r2SCAN meta-GGA predicts that Ba3Nb8HO13 (space group Cmmm, no. 65) has a magnetic moment of 0.0 μB/atom.

r2SCAN+rVV10 gives BN (boron nitride) (space group R3m, no. 160) an effective hole mass mh* along the direction of smallest mass of 0.73 m₀, a mh* along the heaviest direction of 1.30 m₀, an abs(Ev↑ − Ev↓) of 0.00 eV and a splitting between the top two valence bands at the VBM of 0.00 eV.

r2SCAN+rVV10 gives Na4TeO5 (space group P-1, no. 2) a ΔEf of -1.7 eV per atom.

HSE06 hybrid DFT gives AlSi12C12NH (space group P-3m1, no. 164) a theoretical band gap Eg of 0.9 eV.

r2SCAN meta-GGA predicts that BaCu2SnSeS3 (space group Ama2, no. 40) has a theoretical density of 4.75 g/cm3 and a cohesive energy of 4.00 eV per atom.

r2SCAN meta-GGA gives Ni2GeSi (space group P21/m) a magnetic moment of 0.0 μB/atom.

r2SCAN meta-GGA predicts that the (331) surface of Ni6OsZn (space group Fm-3m) has a specific surface energy of 2.5 J/m².

r2SCAN meta-GGA gives CaBeSi2C3 (space group P63/mmc) a theoretical density of 3.15 g/cm3, an E_compound − E_competing phases of 148 meV atom⁻¹ and a cohesive energy of 5.61 eV per atom.

DFT (PBEsol) gives Cs2MgS3 (space group P-1, no. 2) a B0 of 14 GPa.

r2SCAN+rVV10 gives Gd3NTe3 (space group Cmce, no. 64) a theoretical density of 7.50 g/cm3 and a cohesive energy of 5.31 eV per atom.

r2SCAN meta-GGA predicts that a (1 2 1)-oriented surface of Pr3Sm2Ge3 (space group P4/m, no. 83) has a work function φ of 2.7 eV.

r2SCAN meta-GGA gives In2SeS2 (space group I4_1/amd, no. 141) a rigidity modulus of 23 GPa and a modulus of elasticity in tension of 60 GPa.

r2SCAN+rVV10 gives Ba4Al6O12Te (space group I-43m, no. 217) a magnetic moment of 0.0 μB/atom.

r2SCAN+rVV10 predicts that Cs4Te3Se (space group P2/m) has a theoretical minimum direct band gap of 1.40 eV.

r2SCAN meta-GGA gives ZrCu2Si2 (space group I4/mmm, no. 139) an atomic volume of 14 Å^3/atom.

r2SCAN meta-GGA gives Sr2Pt2Al (space group Immm, no. 71) a B0 of 67 GPa.